Eu(CH<sub>3</sub>ON)<sub>2</sub>(HCO<sub>2</sub>)<sub>3</sub> [C2] / r2SCAN meta-GGA / magnetization 0.27 T